First-principles data

CuAuLaCa (space group F-43m, No. 216) was studied in SCAN, where its formation energy equals -0.59 eV per atom.
Within vdW-DF-C09, CsAsS$_2$ (space group R-3m, No. 166) is found to have a formation energy of -0.79 eV per atom.
Within TM, ZnAg$_2$SiS$_2$Te$_2$ (space group C2, No. 5) is found to have a formation energy of -0.24 eV per atom.
Within HSE06 hybrid DFT, LuTiAl6 (space group P-6m2) is found to have a formation energy of -0.34 eV per atom.
LiSrBa (space group I4mm, No. 107) was studied in r2SCAN meta-GGA, where its formation energy equals 0.02 eV per atom.
Within AM05, BaMgAg2 (space group R-3m) is found to have a formation energy of -0.23 eV per atom.
Within PET-OMat-S (machine-learned potential), MgCu$_2$SiS$_4$ (space group Pc, No. 7) is found to have a formation energy of -0.71 eV per atom.
In$_4$B$_2$As$_3$Sb$_3$ (space group P3m1, No. 156) was studied in r2SCAN+SOC, where its formation energy equals 0.23 eV per atom.
Within HSE06 hybrid DFT, MoTaCN (space group P31m) (remark: doubtful: it includes the strain energy of another functional's geometry) is found to have a formation energy of -0.57 eV per atom.
Within r2SCAN+D3(BJ), BiMg$_4$SbN$_6$ (space group Cm, No. 8) is found to have a formation energy of -0.42 eV per atom.
YCrSi (space group P4/nmm) was studied in mBEEF (remark: not the ground state; doubtful), where its formation energy equals -0.26 eV per atom.
Within SOGGA, ZnYMgCa (space group P4mm, No. 99) is found to have a formation energy of -0.17 eV per atom.
Within DFT (PBEsol), AlHf$_2$SiGe (space group Imm2, No. 44) is found to have a formation energy of -0.63 eV per atom.
As measured, HgS (P3121) has a formation enthalpy of -58.16 kJ/mol (298 K, red form). Within r2SCAN meta-GGA, HgS (mercuric sulfide) (space group P4$_2$/mnm, No. 136) is found to have a formation energy of -0.20 eV per atom.
Al$_3$GaAs$_3$Sb (space group Cm, No. 8) was studied in PET-OMat-S (machine-learned potential), where its formation energy equals -0.36 eV per atom.
YGe2TaO8 (space group I-4) was studied in r2SCAN meta-GGA, where its formation energy equals -2.63 eV per atom.
Au$_4$MnHf (space group C2/m, No. 12) was studied in OFR2 (remark: doubtful: it includes the strain energy of another functional's geometry), where its formation energy equals -0.39 eV per atom.
Within PET-OMat-S (machine-learned potential), K$_2$RbI$_3$ (space group P-3m1, No. 164) is found to have a formation energy of -1.60 eV per atom.
Within DFT (PBEsol), Ni$_3$Mo (space group Pmmn, No. 59) is found to have a formation energy of -0.12 eV per atom.
Within r2SCAN meta-GGA, PdV$_2$CaO$_8$ (space group P-3, No. 147) is found to have a formation energy of -2.13 eV per atom.
Cu$_3$Ti$_5$ (space group P4/mmm, No. 123) was studied in DFT (PBEsol), where its formation energy equals -0.10 eV per atom.
Pt$_2$Mo$_3$Fe$_3$ (space group R32, No. 155) was studied in r2SCAN meta-GGA (remark: doubtful: it relaxed to a cell whose proportions differ from the given one's by over 8%), where its formation energy equals 0.01 eV per atom.
Within rSCAN, TiYC (space group P4/nmm, No. 129) (remark: doubtful: it includes the strain energy of another functional's geometry) is found to have a formation energy of -0.37 eV per atom.
NiHfLa (space group P4/nmm, No. 129) was studied in PET-OMat-S (machine-learned potential), where its formation energy equals -0.33 eV per atom.